{"compound": "Si vacancy with added 4 H near the interface of HfO2/SiO2 on Si(001)", "system": "3.0 Å beneath the top (001) surface of Si in contact with SiO2, interface 1", "method": "DFT (r2SCAN)", "remark": "one site in one model; a nearby site is lower; a lower state of another sort isn't counted; not checked against measurements", "binding energy (positive if bound) relative to 4 separate atoms of interstitial H 6.5 Å into the Si (Fermi level at the VBM of Si) [eV]": 7.26, "binding energy (positive if bound) relative to 4 separate atoms of interstitial H 6.5 Å into the Si (Fermi level at mid-gap of Si) [eV]": 8.79}
{"compound": "amorphous In-Zn-O with In:Zn = 2:1", "system": "Zn atom (bonded to 4 O; 3.09 Å from the defect) at an O vacancy holding one H (charge +1; as H on metal; the missing O was bonded to 3 In; nearest metals In at 2.1 Å, In at 2.2 Å, In at 2.5 Å, Zn at 3.1 Å and Zn at 3.1 Å)", "method": "DFT (r2SCAN)", "remark": "not checked against measurements; a learned potential made the glass; without the cell's charged background, about 0.2 eV higher per unit of positive charge; with the core hole its sign may differ", "initial-state Zn 1s binding-energy shift (relative to its element's mean in the defect-free film) [eV]": 0.12, "initial-state Zn 1s binding-energy shift (relative to the same atom without the defect) [eV]": 0.02}
{"compound": "aqueous conversion of [Pd(C2H6NO)(H2O)2]⁺ (square planar, singlet, ligand bound by 1 alcohol O and 1 amine N) to [Pd(C2H7NO)(OH)(H2O)]⁺ (square planar, singlet, ligand bound by 1 alcohol OH and 1 amine N, protonated at coordinated alcohol O)", "system": "balanced by liquid water; ligand, in any protonation state: ethanolamine", "method": "ωB97M-V/SMD//B3LYP-D4 with 12 explicit outer waters and a learned potential's vibrations", "remark": "not checked against measurements; unsure by about 10 kJ/mol", "standard Gibbs energy change at 25 °C [kJ/mol]": 7.0}
{"compound": "hydrogenated amorphous SiC with 42 atomic percent hydrogen (simulated as Si40C44H60)", "system": "reaction Si-Si + H2S → Si-SH + H-Si of one molecule with one Si-Si bond, at one 2.21 Å bond picked for a low transition state, with the attacked Si bonded to 1 H, 2 C and 1 Si, and the leaving Si to 3 C and 1 Si at angles of 88°, 100° and 115° to the bond, at the transition state", "method": "r2SCAN+rVV10", "remark": "the glass is a bond-switching model; other bonds change too; the attacked bond doesn't fully break", "imaginary wavenumber with the rest of the glass held still [cm-1]": 507, "distance from the attacked Si to the leaving Si [Å]": 2.41, "distance from the attacked Si to the molecule's S [Å]": 2.94, "distance from the molecule's S to the transferred H [Å]": 2.03, "distance from the leaving Si to the transferred H [Å]": 1.77}
{"compound": "the reaction Ti(N(CH3)2)2Cl2* + SiCl3* → Ti(N(CH3)2)2Cl* + SiCl4* on Si/Ti-terminated Ti5Si3(0001)", "method": "harmonic transition-state theory on r2SCAN+rVV10//rev-vdW-DF2", "remark": "the same calculation in rev-vdW-DF2 missed its lab check on barriers; run without spin, with rev-vdW-DF2's change with spin added; the program warned about an electronic state; the barrier may be far too high, as the path may not begin at the reactant's lowest pose; further bonds break past the saddle", "log10 of the forward rate constant in s⁻¹ (200 °C, per site at unit coverages)": -7.5, "log10 of the forward rate constant in s⁻¹ (300 °C, per site at unit coverages)": -4.0, "log10 of the forward rate constant in s⁻¹ (400 °C, per site at unit coverages)": -1.5, "log10 of the backward rate constant in s⁻¹ (300 °C, per site at unit coverages)": 5.8}
{"compound": "gaseous TiF4(py)", "system": "name: tetrafluoro(pyridine)titanium", "method": "G0W0@ωB97X-D3(BJ)//ωB97X-D3(BJ)", "remark": "not checked against measurements", "binding energy of occupied level 1 (counted from the highest, with levels of like energy grouped) [eV]": 10.6, "binding energy of occupied level 2 (counted from the highest, with levels of like energy grouped) [eV]": 11.4, "binding energy of occupied level 3 (counted from the highest, with levels of like energy grouped) [eV]": 11.8, "binding energy of occupied level 4 (counted from the highest, with levels of like energy grouped) [eV]": 13.8, "binding energy of occupied level 5 (counted from the highest, with levels of like energy grouped) [eV]": 14.0, "binding energy of occupied level 6 (counted from the highest, with levels of like energy grouped) [eV]": 14.3}
{"compound": "loss of one Cl atom from adsorbed IrCl(CO)3 to the Ir(111) surface, leaving Ir(CO)3* and Cl*, at a silicon precoverage of 7.8 atoms per nm²", "system": "in-plane cell area 1.03 nm²", "method": "harmonic transition-state theory on optB88-vdW//rev-vdW-DF2", "remark": "the same calculation in rev-vdW-DF2 missed its lab check on clean surfaces' barriers; a bond is so stretched that an adsorbate may be little more than its pieces; it may split as it lands; the surface itself rearranges; may be too fast, as any rise to the separated fragments isn't counted", "log10 of the forward rate constant in s⁻¹ (200 °C)": 12.5, "log10 of the forward rate constant in s⁻¹ (300 °C)": 12.5, "log10 of the forward rate constant in s⁻¹ (400 °C)": 12.5}
{"compound": "Si-rich a-SiN:H with 13 at.% H (Si52N56H16 model)", "system": "one N2 molecule", "method": "r2SCAN on r2SCAN+rVV10 geometries", "remark": "not checked against measurements; the glass is a bond-switching model; for the intact gas, which may also react with the glass", "solution energy at the lowest site (from the free gas, negative if bound, median over 5 cells) [eV]": 0.31}
{"compound": "bare GaN(10-10)", "system": "reacted H2O (split into OH (on Ga) and H (on N)), coverage 1.01 per nm²", "method": "r2SCAN on r2SCAN+rVV10 geometries", "remark": "other products may be lower", "shift of the vacuum level by the adsorbate (relative to the adsorbate-free surface) [eV]": 0.30}
{"compound": "reaction SiH4* → SiH3* + H* on Si-terminated MnP-type RhSi(011) (axes b < a < c) precovered with 4.4 PF3 per nm²", "system": "in-plane cell area 1.58 nm²", "method": "optB88-vdW//rev-vdW-DF2", "remark": "not checked against measurements; an adsorbed state may be short-lived; it may split as it lands", "reaction energy (each species adsorbed separately) [eV]": -0.29}
{"compound": "bulk SiGe (F-43m) in which O substitutes for 6.25% of the Si (N_O = 1.5×10²¹ cm⁻³)", "system": "ordered alloy, periodic array of neutral dopants, at the undoped r2SCAN lattice, site symmetry mm2, no spin-orbit coupling", "method": "HSE06 on r2SCAN geometries", "remark": "not checked against measurements; the host is distorted throughout the cell; another form is close in energy, and other methods may prefer it", "shift on doping of the lowest level into which the valence band edge splits [eV]": -0.319, "spectral weight of the lowest level into which the valence band edge splits [%]": 45, "shift on doping of the second-lowest level into which the valence band edge splits [eV]": 0.038, "spectral weight of the second-lowest level into which the valence band edge splits [%]": 28, "shift on doping of the third-lowest level into which the valence band edge splits [eV]": 1.015, "spectral weight of the third-lowest level into which the valence band edge splits [%]": 12}
{"compound": "α-cristobalite SiO2(101) with 4.9 Q³ silanols/nm²", "system": "S atom (in C2H7NSSb; bonded to H and Sb) of the adsorbed product of the step O-Sb(NMe2)2* + H2S → O-Sb(NMe2)(SH)* + HNMe2 (earlier: Sb(NMe2)3 binds at O-H and loses NMe2 as HNMe2), 0.61 nm⁻² coverage", "method": "PBEsol ΔSCF on r2SCAN+rVV10 geometries", "remark": "not checked against measurements; the product may have lower forms; less sure, as electrons probably drifted into a level that the hole pulls down", "core-level S 2p3/2 binding-energy shift (relative to S bonded to 2 H in gaseous H2S) [eV]": -1.64}
{"compound": "AbBcBbA BcCaCcB-stacked bilayer WSi2N4 with parallel layer orientation", "system": "4 GPa out-of-plane compression, bottom-to-top site notation, anions capitalized", "method": "HSE06 on r2SCAN+rVV10 geometries", "remark": "not checked against measurements", "computed band gap [eV]": 2.4}
{"compound": "bixbyite O3Y2", "system": "vanadium atom occupying an Y lattice site, on Y bonded to 6 O at 2.28 Å on average, magnetization 0 μB per cell at charge +2 and 1 μB per cell at charge +1", "method": "DFT (r2SCAN)", "remark": "this method missed its lab check", "transition level above valence band (+2/+1) [eV]": 1.61, "transition level below conduction band (+2/+1) [eV]": 3.06}
{"compound": "pristine m-HfO2(-111) surface", "system": "band of the symmetric Hf-F stretch of F bonded to two Hf (mixed with the Hf-F stretch of F bonded to Hf and Mo; one mode per cell) at the reacting site after the step MoF6 → MoF5* + F*, in-plane cell area of 1.3 nm²", "method": "DFT (PBEsol)", "remark": "not checked against measurements; other bonds also changed, which the equation doesn't show; the product may have lower forms; less sure, as it couples to atoms that were held; rough, from few k-points", "infrared intensity (per cell, summed over both in-plane directions) [km/mol]": 110}
{"compound": "Si(111) with singly terminated top-layer atoms (2.6 per nm² carrying F instead of Cl, any others keeping Cl)", "system": "recoil ejection of SiF from the surface, 1.15 nm² cell, 0 K, initial velocity along the outward normal given to the whole SiF unit, which is anchored by 3 Si-Si bonds and whose Si sits 2.06 Å below the top atom", "method": "DFT (r2SCAN)", "remark": "this method missed its lab check on differences between elements' cohesive energies", "frozen-atom removal energy (to take neutral SiF far away with every atom frozen) [eV]": 6.18}
{"compound": "an N vacancy near the interface of Si3N4 on Si(111)", "system": "5.4 Å into the amorphous Si3N4 from interface 1, at a site bonded to 3 Si", "method": "hybrid DFT (HSE06)", "remark": "one site in one model; this method missed its lab check", "isotropic Si-29 hyperfine coupling of the atom with the most spin (charge state 0) [MHz]": -710.1}
{"compound": "bare α-Al2O3(0001)", "system": "W atom (bonded to O and 4 Cl, and to O of the surface) of intact adsorbed WOCl4, coverage 0.73 per nm²", "method": "r2SCAN ΔSCF on r2SCAN+rVV10 geometries", "remark": "not checked against measurements; partly dissociated, with a bond stretched by over 18%; at best metastable, as a reacted form is lower; a bond of the surface opens; less sure, as electrons probably drifted into a level that the hole pulls down; less sure for a transition metal in a compound", "core-level W 4f7/2 binding-energy shift (relative to W bonded to O and 4 Cl in gaseous WOCl4) [eV]": -1.71, "final-state (screening) part of the W 4f7/2 shift (relative to W bonded to O and 4 Cl in gaseous WOCl4) [eV]": -1.78}
{"compound": "ordered Hf0.5Zr0.5O2", "space_group": "Pc, no. 7", "system": "Co atom occupying a Hf lattice site, polar orthorhombic phase, Hf and Zr in alternate (001) planes, charge -1, spin 2, about C1 symmetry, nucleus: O with 1 Hf at 2.10 Å, 2 Zr at 2.11 to 2.23 Å and 1 Co at 2.22 Å, 2.22 Å from the atom with the most spin", "method": "PBEsol on HSE06 geometries", "isotropic ¹⁷O hyperfine coupling a [MHz]": -9.35, "axial ¹⁷O hyperfine coupling b (A∥ = a + 2b) [MHz]": -3.62, "quadrupole coupling eQVzz/h of ¹⁷O [MHz]": -1.03, "net spin on the atom (in its Voronoi cell) [electrons]": 0.087}
{"compound": "isolated C atom on a single MoSe2 layer", "method": "r2SCAN+rVV10", "distance to the nearest Se atom (at the easiest hop's saddle) [Å]": 1.90, "height above the clean surface's outermost atom (at the easiest hop's saddle) [Å]": -0.20, "Bader charge (at the easiest hop's saddle) [e]": -0.76, "magnitude of its Hirshfeld spin moment (at the easiest hop's saddle) [μB]": 0.00}
{"compound": "TiO2 in the rutile structure with In on 1 of the Ti sites and H on 1 of the interstitial sites in 16 formula units", "system": "most stable configuration found, fully relaxed cell, P1 symmetry, parent rutile axes a ≤ b, monodomain response at 0 K and fixed strain", "method": "DFT (LDA)", "remark": "the same calculation in r2SCAN+rVV10 missed its lab check; the rutile cell can't hold a distortion that may lower it; the cell is polar, so this may be a frozen ferroelectric's response; undoped rutile TiO2 comes out much too soft", "permittivity between fields of ±1 MV/cm (along c)": 213, "polarization induced by 1 MV/cm (along c, in the stiffer sense) [μC/cm²]": 16.85, "energy density stored at 1 MV/cm (along c, in the stiffer sense) [J/cm³]": 7.68, "polarization induced by 1 MV/cm (along c, in the softer sense) [μC/cm²]": 20.67, "energy density stored at 1 MV/cm (along c, in the softer sense) [J/cm³]": 9.58}
{"compound": "Al(CH3)3(ads) → Al(CH3)2(ads) + CH3(ads) on Rh(211) at an acac precoverage of 1.7 nm⁻²", "system": "1.78 nm² cell, acac: acetylacetonate", "method": "optB88-vdW//rev-vdW-DF2", "remark": "the same calculation in rev-vdW-DF2 missed its lab check on clean surfaces' barriers; an adsorbed state may be short-lived; it may split as it lands; only an estimate, as no saddle converged", "activation barrier from the adsorbed reactant [eV]": 0.34}
{"compound": "cluster of 4 Re atoms on the clean Ta termination of θ-TaN(0001)", "system": "unreacted with the surface", "method": "RPBE", "remark": "the same calculation in r2SCAN+rVV10 missed its lab check", "energy of the heaped or upright form less the flat-lying form [eV]": 2.09}
{"compound": "amorphous Ga-Zn-O with Ga:Zn = 1:5", "system": "Zn atom (bonded to 4 O; 3.63 Å from the defect) at an O vacancy holding one H (charge +1; as H on metal; the missing O was bonded to 1 Ga and 2 Zn; nearest metals Zn at 1.7 Å, Zn at 1.8 Å, Ga at 2.9 Å, Zn at 3.0 Å and Zn at 3.5 Å)", "method": "LAK on r2SCAN geometries", "remark": "such values missed their lab check; a learned potential made the glass", "quadrupole coupling C_Q of ⁶⁷Zn [MHz]": -25.2}